Crystal & System & Functional & Remark & Activation energy (E$_{a}$) relative to the adsorbed reactant state [eV] \\
\hline
reaction Ru(tmm)(CO)3* → Ru(CO)3* + tmm* on Ru(0001) precovered with 3.8 NH per nm² & 1.59 nm² cell, tmm: trimethylenemethane & r²SCAN+rVV10//rev-vdW-DF2 & the same calculation in rev-vdW-DF2 missed its lab check on clean surfaces' barriers; an adsorbed state may be short-lived; the barrier may be too high, as the path starts above the reactants' lowest state; DFT didn't follow the whole path & 0.94 \\